Simulation summary

- Cu(111) (clean surface), C atom (bonded to O and Ni, and to Cu of the surface; one of 3 alike) of intact adsorbed Ni(CO)4, coverage = 1.14/nm2: PBEsol ΔSCF on r2SCAN+rVV10 geometries (remark: not checked against measurements) C 1s BE shift (adsorbate-free surface WF added, ref. C bound to O and Ni in Ni(CO)₄ gas) -2.98 eV
- tungsten mononitride (space group Pm3̄m), substitutional potassium impurity at the tungsten site (KW): DFT-r2SCAN (remark: not checked against measurements) heat of solution of potassium (references: bulk K and bulk W) 7.59 eV
- the reaction cyclo[CCCHCHCHCH]* → CHCHCHCCCH* on Si-terminated hexagonal MoSi2(10-11): harmonic transition-state theory on optB88-vdW//rev-vdW-DF2 (remark: the same calculation in rev-vdW-DF2 missed its lab check on barriers) lg(k_rev/s⁻¹) at 300 °C 2.5
- carbon (space group Fd3̄m), tin–vacancy pair (SnC–VC), charge +1, spin 1/2, about C2h symmetry, nucleus: C with 4 C at 1.54 to 1.55 Å, 2.41 Å from the atom with the most spin, mean of 2 alike: r2SCAN on HSE06 geometries (remark: in a test radical the isotropic part was over 25% off the all-electron value) isotropic HFCC for ¹³C 13.8 MHz, dipolar ¹³C hyperfine coupling constant T (A∥ = a_iso + 2T) 2.67 MHz
- bare m-HfO₂(001) surface, surface Hf atom (bonded to 6 O; 0.9 Å below the adsorbate-free surface's top heavy atom) beside reacted HCOOH (split into CHO2 (on Hf) and H (on O)), coverage = 0.95/nm2: HSE06 ΔSCF on r2SCAN+rVV10 geometries (remark: its lab check passed, but had no case like this; the surface is metastable, as it has a lower form; its calibration, in a metal, may not carry over; other products may be lower; less sure for a transition metal in a compound) Hf 4f7/2 binding energy (referenced to the vacuum level of the adsorbate-free surface, calibrated to one measured line) 22.13 eV
- wurtzite AlN (space group P63mc), vanadium (V, which isn't a vacancy) on Al's site, charge -1, spin 3/2, about C1 symmetry, nucleus: Al with 4 N at 1.86 to 1.91 Å, 3.03 Å from the atom with the most spin: DFT-HSE06 atomic spin population (Voronoi partitioning) 0.006 electrons, spin-up minus spin-down s occupation in the atom's PAW sphere 0.001 electrons, PAW-sphere p spin population of the atom 0.001 electrons, d-orbital spin population in the atom's PAW sphere 0.001 electrons
- Al₃Hf (space group I4/mmm), off-stoichiometric, +0.2 at.% Hf, Strukturbericht D0_22: PBEsol + dilute-defect thermodynamics (remark: the same calculation in r2SCAN missed its lab check on diffusion in compounds; a lower path may exist) effective activation energy for divacancy-mediated diffusion along the c axis at 300 °C (formation + migration) 6.57 eV, Q_eff (Hf interstitial, ∥ c, 300 °C), formation plus migration 3.90 eV
- IrAl (space group Pm3̄m), vacancy-mediated chromium diffusion, substitutional on the Ir site, paired with V_Ir: optB86b-vdW on r2SCAN geometries (remark: the same calculation in r2SCAN missed its lab check; an upper bound) Q at fixed vacancy concentration 4.69 eV
- SiO₂/GaN system (polar GaN orientations), Ga atom (bonded to 1 O at 1.79 Å and 2 N at 1.84 to 1.85 Å; bonded to the added O; 0.9 Å into the GaN from the interface at the Ga face (0001) of GaN) at a Ga dangling bond (backed by three N) with added O (charge +1; 0.3 Å into the GaN from the interface at the Ga face (0001) of GaN) in a stack: PBEsol ΔSCF on HSE06 geometries (remark: atoms' shifts narrowly missed their lab check; one small model of the interface) ΔE_B(Ga 2p) with respect to the mean E_B inside the GaN without the defect 1.15 eV, initial-state Ga 2p CLS vs. the mean line of the defect-free GaN interior 1.00 eV, screening contribution to the Ga 2p core-level shift, referenced to the average inside the GaN without the defect 0.15 eV
- IrSi (space group Pnma), free-standing 0.86 nm diameter [001] nanowire, 26 atoms per repeat, as Ir13Si13: PBEsol on rescaled r2SCAN geometries (remark: this method missed its lab check on elements' work functions) work function Φ 4.83 eV
- wurtzite CdS (P6₃mc) containing 1.2×10²¹ cm⁻³ of In on the Cd site (6.25% substitution), periodic dopant array, charge state q = 0, cell fixed to the undoped r2SCAN+rVV10 lattice, no SOC: LAK on r2SCAN geometries (remark: the same calculation in HSE06 missed its lab check) increase in the optical gap ΔE_g,opt (undoped host, rigid bands, equal electron density) 1.521 eV, optical effective mass of the undoped host in the rigid-band approximation at the same electron concentration 0.508 mₑ, unscreened Drude plasma frequency of the pure host with equivalent rigid-band electron doping 1.84 eV
- a-Al₂O₃ with OH coverage of 7.2 nm⁻², intact adsorbed SiMe3(NEt2), coverage = 0.90/nm2: r2SCAN on r2SCAN+rVV10 geometries (remark: one small patch, and a learned potential made the glass; the surface is metastable, as it has a lower form) change in the vacuum energy level from the adsorbate-free to the adsorbate-covered surface -0.40 eV
- hafnium mononitride (space group Fm3̄m), interstitial iron (Feᵢ): RPBE on r2SCAN geometries (remark: not checked against measurements; it pushes an atom of N off its site) dissolution energy of Fe, referenced to bulk Fe 6.85 eV
- reaction AlI* → Al* + I* on Al-terminated D023-ZrAl3(110): optB88-vdW//rev-vdW-DF2 (remark: this method puts whole depositions too far uphill) reaction energy with each species adsorbed separately -0.41 eV
- RuH₂(PF₃)₂(ads) → RuH(PF₃)₂(ads) + H(ads) on RuAl(110) with mixed Al/Ru termination: r2SCAN+rVV10//rev-vdW-DF2 (remark: the same calculation in rev-vdW-DF2 missed its lab check; a bond is so stretched that an adsorbate may be little more than its pieces; a ligand is bound by another atom than usual; the slab's lower magnetic state isn't used) barrier height from the adsorbed reactant to the transition state 0.22 eV
- NiSi2 (space group Fm-3m), Hf migration by the vacancy mechanism, on Ni's site, paired with a vacancy of Ni: DFT-r2SCAN q_Bader(Hf) at the transition state 1.25 e, μ(Hf) at the transition state 0 μ_B, defect relaxation volume in the saddle-point configuration 13.5 Å^3, shortest Hf-Si interatomic distance at the saddle point 2.52 angstrom, shortest Hf-Ni interatomic distance at the saddle point 2.75 angstrom
- wurtzite AlN with Ca on 25% of the cation sites and Sn on 25% of the cation sites, stress-free, one quasi-random Al24Ca12Sn12N48 cell, single domain: r2SCAN+rVV10 (remark: not checked against measurements) elastic stiffness C11 235 GPa, elastic stiffness C12 112 GPa, elastic stiffness C13 100 GPa, elastic stiffness C33 217 GPa, elastic stiffness C44 68 GPa
- WSe₂ 5-layer with stacking sequence AbA/BcB/CaC/BcB/CaC, site order: bottom to top, uppercase = anion: rev-vdW-DF2 (remark: not checked against measurements; sensitive to the choice of valence shells) E_b per interface 22.47 meV/Å^2
- amorphous LaAlO3, reaction Al-O + H2O → Al-OH + H-O of one molecule with one Al-O bond, at one 1.76 Å bond picked for a low transition state and for a low product, with the attacked Al bonded to 4 O, and the leaving O to 2 Al and 1 La at angles of 95° and 121° to the bond: r2SCAN+rVV10 (remark: barely checked against measurements; a learned potential made the glass; other bonds change too; probably about 0.2 eV too low, to judge by coupled cluster on molecules; the search is unsure in glasses with a metal; includes the molecule's move from another atom, where it may react more easily; next to no barrier is left with zero-point energy; the attacked bond doesn't fully break) E_a (from the molecule's lowest state next to the bond) 0.05 eV
- orthorhombic SBT (space group Cmc2₁), substitutional copper impurity at the bismuth site (CuBi): r2SCAN with HSE06 band edges (remark: such peaks were too low in GaN; this method missed its lab check on levels) PL peak position for radiative electron capture by the 0 charge state 1.20 eV
- zircon-type ZrSiO₄, substitutional nitrogen impurity at the oxygen site (NO), net magnetization 1 μB (q = +2), 0 μB (q = +1), metastable geometry for q = +2: DD-r2SCAN (remark: one charge is never the lowest (negative U); the same atoms are lower as another defect; such values missed their lab check) relaxation energy in charge state +2, from the equilibrium geometry of charge state +1 1.43 eV, S_HR in charge state +2, from the geometry of charge state +1 28, effective phonon energy at charge +2, +2/+1 configuration coordinate 46 meV, relaxation energy in charge state +1, from the equilibrium geometry of charge state +2 1.52 eV, S_HR in charge state +1, from the geometry of charge state +2 27, effective phonon energy at charge +1, +2/+1 configuration coordinate 50 meV
- indium(III) phosphide (space group F4̄3m), Ga substituting for P at the In core of a 90° Shockley partial, Burgers vector 1/6⟨112⟩, line along ⟨110⟩, glide plane (111), core structure: glide set, with the double-period reconstruction, one defect per 16.7 Å of line: DFT-r2SCAN (remark: this method missed its lab check in Si; includes the potential of a charged line, which depends on the cell) binding energy to the dislocation (positive = attractive) at a Fermi level 0.54 eV above the VBM 1.87 eV, binding energy to the dislocation (positive = attractive) at a Fermi level 1.03 eV above the VBM 1.11 eV
- Co interstitial in a-La₂O₃, Fermi level at the middle of the band gap: DD-PBE0 on r2SCAN geometries (remark: not checked against measurements; a learned potential made the glass) most stable charge state 2 e
- amorphous In-Ga-Zn-O (In:Ga:Zn = 4:1:1), In atom (bonded to 6 O; 2.89 Å from the defect) at interstitial H (charge -1; as H on metal; nearest metals In at 1.9 Å, In at 2.0 Å, In at 2.7 Å, In at 2.9 Å and In at 3.5 Å): DFT-r2SCAN (remark: not checked against measurements; a learned potential made the glass; usually not the lowest form at this charge; without the cell's charged background, about 0.2 eV higher per unit of positive charge; with the core hole its sign may differ) In 1s BE shift (initial state only) vs. mean In BE of the defect-free film -0.14 eV, In 1s BE shift (initial state only, same atom, defective minus pristine) 0.12 eV
- molybdenum monophosphide (space group P6̄m2), suspended (112̄0)-oriented film, 0.65 nm in thickness,, 4 atomic planes, ordered array of 5.6 F adatoms per nm² on the upper surface: RPBE on rescaled r2SCAN geometries (remark: this method missed its lab check on elements' work functions) average work function of the top and bottom surfaces 5.20 eV
- W substituting for Ni at the Σ3 (111)[11̄0] symmetric tilt grain boundary in CsCl-type NiAl, areal solute density 3.52 atoms/nm²: DFT-r2SCAN closest W-Al approach 2.53 angstrom, closest W-Ni approach 2.66 angstrom, Bader charge on the tungsten solute -2.45 e, expansion normal to the boundary relative to the clean boundary 0.14 angstrom
- monoclinic gallia, substitutional phosphorus impurity at the oxygen site (PO), O site surrounded by 4 Ga atoms averaging 2.01 Å away, m_tot(q = +4) = 1 μB, m_tot(q = +3) = 0 μB: HISS (remark: it has rearranged away from the named sites; one charge is never the lowest (negative U); the same atoms are lower as another defect; an unsure charge correction; one vibration describes it poorly; the host also self-traps holes; such values missed their lab check) luminescence band width at 0 K for capture of a hole by the defect with charge +3 0.45 eV
- gas-phase conversion of BI₂CH₃ to BI₃ via protonolysis by HI with release of CH₄: transition-state theory with Eckart tunneling on r2SCAN-D4//ωB97X-D3(BJ) (remark: the same calculation in ωB97M-V missed its lab check on rates) log10(k_∞/cm³ molecule⁻¹ s⁻¹) at 100 °C -28.7, log10(k_∞/cm³ molecule⁻¹ s⁻¹) at 200 °C -25.7, log10(k_∞/cm³ molecule⁻¹ s⁻¹) at 300 °C -23.6, log10(k_∞/cm³ molecule⁻¹ s⁻¹) at 400 °C -22.2
- SiH2Cl2 adsorbed on fluorinated rutile GeO2(110), with 5.6 terminal F and 5.6 bridging F per nm², coverage 0.93 per nm², intact: r2SCAN+rVV10 (remark: not checked against measurements; depends on the slab's thickness; at best metastable, as a reacted form is lower in r2SCAN+rVV10) adsorption energy, negative when adsorption is favourable -0.36 eV
- gas-phase abstraction Mo(PhMe)2 + OH → Mo(cyclo[C(CH2)CHCHCHCHCH])(PhMe) + H2O: transition-state theory with Eckart tunneling on PW6B95-D3(BJ)//ωB97X-D3(BJ) (remark: not checked against measurements; in ωB97M-V at 300 °C it's limited by collisions, so only an upper bound; overstated, as the saddle lies below the reactants) log10(k_∞/cm³ molecule⁻¹ s⁻¹) at 100 °C -9.3, log10(k_∞/cm³ molecule⁻¹ s⁻¹) at 200 °C -9.2, log10(k_∞/cm³ molecule⁻¹ s⁻¹) at 300 °C -9.2, log10(k_∞/cm³ molecule⁻¹ s⁻¹) at 400 °C -9.1
- sinoite (disilicon dinitride oxide), substitutional iron impurity at the silicon site (FeSi), total magnetic moment 5 μB for q = -1 and 4 μB for q = -2: DFT-r2SCAN (remark: such energies were too low in their lab check) vertical emission energy for radiative capture of an electron by the defect in charge state -1 0.66 eV, vertical electron photoionization energy of the defect in charge state -2 2.09 eV, E_em for hole capture at q = -2 (vertical, if radiative) 3.54 eV, Franck-Condon photoionization energy for hole release from charge -1 4.97 eV
- TiSi (space group Pnma), free-standing 1.02 nm diameter [010] nanowire, 20 atoms per repeat, as Ti10Si10: PBEsol on rescaled r2SCAN geometries electronic density of states at the Fermi energy, N(E_F) 0.598 states/(eV atom)